{"compound": "SrGe2As2", "system": "neutral Sr vacancy in a sheet, 35-atom host supercell", "method": "r²SCAN", "geometric thickness (center to center of the outermost atoms) [angstrom]": 6.771, "mean outward relaxation of the nearest neighbours around the defect [angstrom]": -0.031, "largest atomic shift in the host crystal [angstrom]": 0.115}
{"compound": "Sb2AsS2", "system": "neutral S on the Sb site (3-fold site) in a sheet, 30-atom host supercell", "method": "r²SCAN", "geometric thickness (center to center of the outermost atoms) [angstrom]": 3.055, "mean outward relaxation of the nearest neighbours around the defect [angstrom]": 0.158, "largest atomic shift in the host crystal [angstrom]": 0.529}
{"compound": "In2Sb4Se4Te5", "system": "Ge atom occupying a Sb lattice site (site 3 of 4) in a sheet, x_Ge = 12.5%", "method": "r²SCAN", "geometric thickness (center to center of the outermost atoms) [angstrom]": 7.186, "⟨d⟩ from the doped site to its 6 NNs [angstrom]": 2.991, "per-atom area change ΔA/A_0 [%]": -0.531}
{"compound": "SnCu2Br6", "system": "neutral Cu on the Sn site in a sheet, 36-atom host supercell", "method": "r²SCAN", "geometric thickness (center to center of the outermost atoms) [angstrom]": 3.213, "mean outward relaxation of the nearest neighbours around the defect [angstrom]": -0.121, "largest atomic shift in the host crystal [angstrom]": 0.193}
{"compound": "Zr3Se4Te2", "system": "neutral Se vacancy (site 2 of 2) in a sheet, 27-atom host supercell", "method": "r²SCAN", "geometric thickness (center to center of the outermost atoms) [angstrom]": 3.880, "mean outward relaxation of the nearest neighbours around the defect [angstrom]": 0.352, "largest atomic shift in the host crystal [angstrom]": 0.365}
{"compound": "Ag3Au2", "system": "(0001) thin film, film thickness ~12 Å, {111}-oriented with respect to the parent cubic axes, Cu in place of the outermost Ag", "method": "GGA-PBEsol", "remark": "doubtful", "geometric thickness (center to center of the outermost atoms) [angstrom]": 8.725, "substituent–host NN distance in the slab [angstrom]": 2.621}
{"compound": "AlInSe3", "system": "neutral Se vacancy (next to 1 Al) in a sheet, 45-atom host supercell", "method": "HSE", "geometric thickness (center to center of the outermost atoms) [angstrom]": 6.452, "largest atomic shift in the host crystal [angstrom]": 0.785}
{"compound": "TiZrSe2Te2", "system": "neutral Te on the Se site in a sheet, 36-atom host supercell", "method": "r²SCAN", "geometric thickness (center to center of the outermost atoms) [angstrom]": 3.607, "mean outward relaxation of the nearest neighbours around the defect [angstrom]": 0.040, "largest atomic shift in the host crystal [angstrom]": 0.073}